Computed values

crystal  case  functional  remark  result
H-covered Si(001)-(2×1) with rebonded SB step edges, apart from the reacting sites  reaction SiH4(g) → SiH3* + H* (dissociative adsorption) at the two atoms of the upper terrace's last dimer (bare Si and bare Si), 4.73 nm² cell  transition-state theory on HSE06-D3(BJ)//r²SCAN+rVV10 with a ωB97M-V cluster correction  r2SCAN+rVV10 missed its lab check on barriers  lg(k/s⁻¹), adsorbed state → TS, at 800 °C 9.4
Si0.5Ge0.5(100)-(2×1) with one H per dimer atom  etch step (*Ge)(*GeH)(*Si)SiH + H2O(g) + H2O(g) → (*Ge)(*GeH)(*Si)Si(OH) + H2(g) + H2O(g) (H2O replacing H, with a second H2O as the proton's relay), at a site where one Si atom starts bonded to H at 1.49, Si at 2.36, Ge at 2.40, Ge at 2.45 Å, 1.22 nm² cell  transition-state theory on ωB97M-V//r²SCAN+rVV10  r2SCAN+rVV10 missed its lab check on barriers; one random arrangement of the alloy  log10 of the rate coefficient in s⁻¹ for crossing the activation barrier from the adsorbed state, 25 °C -12.5; log10 of the rate coefficient in s⁻¹ for crossing the activation barrier from the adsorbed state, 250 °C -2.9; log10 of the rate coefficient in s⁻¹ for crossing the activation barrier from the adsorbed state, 600 °C 2.1
clean Ge(001)-2×1  reaction GaCl3(g) → GaCl2* + Cl* (dissociative adsorption; the two halves go to opposite ends of two neighbouring dimers) at whichever two nearby dimer atoms give the lowest path (bare Ge and bare Ge), 2.56 nm² cell  transition-state theory on r²SCAN+rVV10  this method missed its lab check on barriers; a higher saddle may lie on the way; a lower path may exist  lg(k/s⁻¹), adsorbed state → TS, at 300 °C 7.6; lg(k/s⁻¹), adsorbed state → TS, at 400 °C 8.3; lg(k/s⁻¹), adsorbed state → TS, at 500 °C 8.8
a-SiO2 with a surface Si-CH3 concentration of 4.1 × 10¹⁴ cm⁻²  etch step (*O)3Si(CH3) + HF(g) + NH3(g) → (*O)2SiF(CH3) + *OH + NH3(g) (HF breaking the Si-O back bond, with NH3 as the proton's relay), at the Si that starts bonded to O at 1.61, O at 1.64, O at 1.66 and C at 1.84 Å, whose 1.66 Å bond breaks, 1.45 nm² cell  transition-state theory on HSE06-D3(BJ)//r²SCAN+rVV10 with a CCSD(T) cluster correction  r2SCAN+rVV10 missed its lab check on barriers; may include the release of crowding strain; one patch of a glass that a learned potential made; one site of one small amorphous model  log₁₀[k(25 °C)/s⁻¹] for reaction from the adsorbed complex 2.9; log₁₀[k(250 °C)/s⁻¹] for reaction from the adsorbed complex 6.6; log₁₀[k(600 °C)/s⁻¹] for reaction from the adsorbed complex 8.6
Ru(0001) with 1.0 Cl/nm² on the terrace  etch step *RuO + *Cl → RuOCl(g) (the Ru is an adatom, and takes Cl from the terrace), 1.01 nm² cell  transition-state theory on RPBE//r²SCAN+rVV10  not checked against measurements; a higher saddle may lie on the way; the products lie above the transition state  log10(k/s⁻¹) for barrier crossing at 25 °C 5.9; log10(k/s⁻¹) for barrier crossing at 250 °C 9.0; log10(k/s⁻¹) for barrier crossing at 600 °C 10.6
hydroxylated β-Ga2O3 substrate, (010) face, OH site density 5.8 nm^-2 (terminal) and 5.8 nm^-2 (bridging)  reaction O-H* + SnMe4 → O-SnMe3* + CH4 (first ligand exchange), 1.37 nm² cell  transition-state theory on rev-vdW-DF2//r²SCAN+rVV10  r2SCAN+rVV10 missed its lab check on barriers  lg(k/s⁻¹), adsorbed state → TS, at 100 °C -4.2; lg(k/s⁻¹), adsorbed state → TS, at 200 °C -0.7; lg(k/s⁻¹), adsorbed state → TS, at 300 °C 1.6; lg(k/s⁻¹), adsorbed state → TS, at 400 °C 3.2
otherwise clean Si(001)-2×1 with one C atom substituted at the nearest equivalent top-layer site that is not bonded to the site  reaction SiH2* → SiH* + H* (decomposition of an adsorbed fragment; the group's H moves to a surface Si atom that is two bonds from its site) bridging the two atoms of one dimer (Si and Si), 2.36 nm² cell  transition-state theory on r²SCAN+rVV10  this method missed its lab check on barriers; the path was followed in a higher electronic state  log10(k/s⁻¹) at 400 °C 5.0; log10(k/s⁻¹) at 600 °C 6.8; log10(k/s⁻¹) at 800 °C 8.0; log10(k/s⁻¹) at 1000 °C 8.8
β-Si3N4(10-10) (clean surface)  etch step HCl(g) → Cl (on 1 Si) + H (on 1 N) (HCl splitting its H-Cl bond, starting over Si and N), 1.32 nm² cell  transition-state theory on r²SCAN+rVV10  not checked against measurements; a barrierless path may exist  log₁₀[k(25 °C)/s⁻¹] for reaction from the adsorbed complex 10.5; log₁₀[k(250 °C)/s⁻¹] for reaction from the adsorbed complex 11.4; log₁₀[k(600 °C)/s⁻¹] for reaction from the adsorbed complex 11.8
hydroxylated α-Al2O3 substrate, (0001) face, bridging OH site density 15.3 nm⁻²  reaction O-H* + SiH3(NiPr2) → O-SiH3* + HNiPr2 (first ligand exchange), 1.37 nm² cell  transition-state theory on r²SCAN+rVV10  this method missed its lab check on barriers  lg(k/s⁻¹), adsorbed state → TS, at 100 °C 0.3; lg(k/s⁻¹), adsorbed state → TS, at 200 °C 2.8; lg(k/s⁻¹), adsorbed state → TS, at 300 °C 4.4; lg(k/s⁻¹), adsorbed state → TS, at 400 °C 5.5